DFT results

According to HSE, interstitial O near the a-Al2O3/a-InGa3Zn2O8 interface (0.9 Å into the amorphous InGa3Zn2O8 from interface 2, bonded to 1 Al + 1 In + 1 O at charge +2, bonded to 1 Ga + 1 In + 1 Zn at charge -2) (remark: one site in one model; a metastable level; includes a wider rearrangement of the stack; the defect moves or rebonds away from this site; not converged with the cell's size; its depth differs with its charge; this method missed its lab check; includes rebonding) has a charge transition level above the a-InGa3Zn2O8 VBM for -1 → -2, at the fixed geometry of the initial charge state of 3.09 eV, an energy gained by relaxing the defect in charge state -2 from the geometry of charge state -1 of 1.97 eV and a mass-weighted distortion ΔQ (-1/-2) of 6.6 amu^½ Å.